Calculated properties

r2SCAN+rVV10 predicts that Sr<sub>5</sub>Ti<sub>4</sub>O<sub>13</sub>:La,Al (RP structure, 2 La_Sr and 2 Al_Ti per 2 f.u.) (energetically most favorable arrangement found, stress-free cell (P-1)) (remark: not checked against measurements; its symmetry isn't settled) has a La effective coordination number of 11.6, a largest deviation of La from its ideal lattice site of 0.00 Å, a mean Ti–X distance (X = bonded atom) of 1.946 Å, a d<sub>min</sub> of Ti bonds of 1.894 Å, a Ti effective coordination number of 6 and a largest deviation of Ti from its ideal lattice site of 0.05 Å.

r2SCAN+rVV10 predicts that antipolar orthorhombic (Pbca) HfO2 with La on 6.25% of the cation sites and compensating vacancies on 1.56% of the O sites (clamped to the polar phase's (111) plane at -2% biaxial strain, in its own lowest orientation, one quasi-random Hf30La2O63 cell) has an effective coordination number of lanthanum of 6.4, an average length of bonds to La of 2.362 Å, an effective coordination number of hafnium of 6.7, an average length of bonds to Hf of 2.118 Å, an effective coordination number of oxygen of 3.4 and an average length of bonds to O of 2.122 Å.

r2SCAN+rVV10 predicts that orthorhombic antipolar ZrO<sub>2</sub> (space group No. 61, Pbca) containing lanthanum on 6.25% and tantalum on 6.25% of its cation sites (in-plane lattice fixed to the polar phase's (001) plane at -2% biaxial strain, most stable orientation of this phase, one Zr<sub>28</sub>La<sub>2</sub>Ta<sub>2</sub>O<sub>64</sub> special quasirandom structure) has an effective coordination number of lanthanum of 6.9, an average length of bonds to La of 2.379 Å, an effective coordination number of zirconium of 6.7, an average length of bonds to Zr of 2.151 Å, an effective coordination number of tantalum of 6.7 and an average length of bonds to Ta of 2.053 Å.